rev-vdW-DF2//r2SCAN+rVV10 gives the reaction ZrBr* + F* + SiBr4(g) → ZrBr2* + SiFBr3(g) at a top Zr atom (originally bonded to 6 F; already out on the surface, 6.4 Å from its lattice site) on fluorinated monoclinic ZrO2(-111), with 18.0 F per nm² (in a rebuilt form of the surface, 1.33 nm² cell) (remark: not checked against measurements; the surface has many rebuilt forms, and lower ones may exist; the surface is metastable, as it has a lower form) a reaction energy of the ligand uptake step of -0.21 eV.
ωB97M-V//r2SCAN+rVV10 predicts that the reaction HfCl* + F* + SiCl4(g) → HfCl2* + SiFCl3(g) at a top Hf atom (originally bonded to 6 F) on HfF$_4$ ($\bar{1}$11) (1.78 nm^2 surface supercell) (remark: not checked against measurements) has a reaction energy of the ligand uptake step of -0.32 eV.